| Formula | Symmetry | Case | Theory | Remark | Result |
|---|---|---|---|---|---|
| Se5 Sn3 Te3 Zr1 | No. 156 | - | HSE03 | - | computed band gap 0.00 eV |
| Mo1 S1 Se1 | - | two-dimensional crystal, +1.5% uniaxial strain in its plane, at right angles to a shortest lattice vector | r2SCAN+rVV10 | doubtful | ionization potential 6.24 eV |
| O6 Sn1 Sr2 Ti1 | No. 25 | at 7.5 GPa | PBEsol | doubtful | electron effective mass 0.74 m_e |
| Ru2CoNiSi8 | P2/m | - | PBE | - | density of states within about 0.4 eV of the Fermi level 0.386 states/eV per atom |